DFT results

A molybdenum substitutional on tungsten (Mo_W) in WIrO6 [Fm-3m, no. 225] (site fraction 1/4) was studied in BEEF-vdW (remark: doubtful), where its density of states within about 0.4 eV of the Fermi level equals 0.523 states/eV per atom.

A neutral zinc-on-aluminum antisite (Zn_Al) in Ag3Zn3Al [P63/m, no. 176] (calculated in a cell of 28 atoms) was studied in r²SCAN+SOC (remark: doubtful), where its density of states within about 0.4 eV of the Fermi level equals 0.224 states/eV per atom.

Within TM, a vanadium substitutional on niobium (next to 2 Au and 12 Nb) in Nb3Au2 [I4/mmm, no. 139] (site fraction 1/15) is found to have a density of states within about 0.4 eV of the Fermi level of 0.675 states/eV per atom.

Within LDA, a neutral barium vacancy (V_Ba) in BaSrPdAg [F-43m, no. 216] (calculated in a cell of 32 atoms) is found to have a density of states within about 0.4 eV of the Fermi level of 0.462 states/eV per atom.

A neutral carbon vacancy (V_C) (next to 2 Si) in SnSi7C2 [Cm, no. 8] (calculated in a cell of 30 atoms) was studied in HSE06, where its density of states within about 0.4 eV of the Fermi level equals 0.170 states/eV per atom.

Within optPBE-vdW, a neutral tin vacancy (V_Sn) (next to 3 Cu) in Sr3CuSn3 [P-1, no. 2] (calculated in a cell of 28 atoms) is found to have a density of states within about 0.4 eV of the Fermi level of 0.363 states/eV per atom.

Ca2Cu4Ga3Si [P-4m2, no. 115] was studied in r²SCAN+SOC, where its density of states within about 0.4 eV of the Fermi level equals 0.379 states/eV per atom.

Within r²SCAN+SOC, a copper substitutional on gold (Cu_Au) in LaAuSi [P63/mmc, no. 194] (25% Cu doping) is found to have a density of states within about 0.4 eV of the Fermi level of 0.498 states/eV per atom.

Within r2SCAN, Ca4In2O [I41/amd] is found to have a density of states within about 0.4 eV of the Fermi level of 0.303 states/eV per atom.

A neutral Ti vacancy (site 3 of 3) in Ti6TaAlC4 [P-6m2] (48-atom cell) was studied in r2SCAN, where its density of states within about 0.4 eV of the Fermi level equals 0.466 states/eV per atom.

La2Pd4Sb3As [P-4m2, no. 115] was studied in PBEsol, where its density of states within about 0.4 eV of the Fermi level equals 0.383 states/eV per atom.

A neutral zinc vacancy (V_Zn) in BaMgPt2Zn [I-4m2, no. 119] (calculated in a cell of 25 atoms) was studied in PBEsol, where its density of states within about 0.4 eV of the Fermi level equals 0.349 states/eV per atom.

Within r2SCAN, a gold substitutional on nickel (Au_Ni) (next to 4 Fe and 8 Ni) in FeCo2Ni2 [I4mm, no. 107] (25% Au doping) is found to have a density of states within about 0.4 eV of the Fermi level of 0.811 states/eV per atom, a spin polarisation near the Fermi level of -66.26 %, a net spin moment of the cell of 15.11 μB and a largest spin moment on one atom of 3.005 μB.

Within PBEsol, Ni4Cu3 [I4/mmm, no. 139] is found to have a density of states within about 0.4 eV of the Fermi level of 1.157 states/eV per atom, a spin polarisation near the Fermi level of -40.91 % and a largest spin moment on one atom of 0.446 μB.

A fluorine substitutional on oxygen (F_O) (6-fold site) in Na2MgIrO4 [P2/m, no. 10] (site fraction 1/16) was studied in LDA, where its density of states within about 0.4 eV of the Fermi level equals 0.443 states/eV per atom, its net spin moment of the cell equals 0.002 μB and its largest spin moment on one atom equals 0.001 μB.

An indium substitutional on zinc (In_Zn) in W2Rh9Zn [P4/mmm, no. 123] (site fraction 1/4) was studied in r²SCAN+D3(BJ)-ATM, where its density of states within about 0.4 eV of the Fermi level equals 0.691 states/eV per atom.